compound, symmetry, method, energy of mixing from CdSnP2 and CdSnAs2 in the I-42d structure [meV/atom]
orthorhombic SnCdAsP, "I2₁2₁2₁, #24", PET-OMAD-S (machine-learned potential), 3.485